crystal & case & theory & remark & Al 2p3/2 binding energy (referenced to the vacuum level of the adsorbate-free surface, calibrated to one measured line) [eV] \\
\hline
bare AlN (10$\bar{1}$0) substrate & surface Al atom (bonded to 3 N, and to Cl of the adsorbate; level with the adsorbate-free surface's top heavy atom; Al-N 1.84 to 1.95 Å, Al-adsorbate Cl 2.20 Å; one of 2 alike) beside intact adsorbed TaCl5, coverage 1.08 per nm² & HSE06 ΔSCF on r2SCAN+rVV10 geometries & its lab check passed, but had no case like this; partly dissociated, with a bond stretched by over 18%; its calibration, in a metal, may not carry over; at best metastable, as a reacted form is lower & 78.60 \\
bare α-Al2O3(0001) & surface Al atom (bonded to 3 O, and to Cl of the adsorbate; 0.7 Å above the adsorbate-free surface's top heavy atom) beside intact adsorbed WOCl4, coverage 0.73 per nm² & r2SCAN ΔSCF on r2SCAN+rVV10 geometries & its lab check passed, but had no case like this; partly dissociated, with a bond stretched by over 18%; its calibration, in a metal, may not carry over; at best metastable, as a reacted form is lower; a bond of the surface opens & 79.32 \\